According to HSE06, InCuSnS3 (space group No. 11) (remark: without LO-TO splitting) has an ω_max(Γ) of 296 cm⁻¹.
According to HSE06, Ta4NiCo (space group I422) (+1.5% uniaxial strain along [001]) has an electronic density of states near the Fermi level (within about 0.2 eV) of 0.736 states/eV per atom, an elastic strain energy of 3.699 meV/atom and a tension-positive uniaxial stress of 5.166 GPa.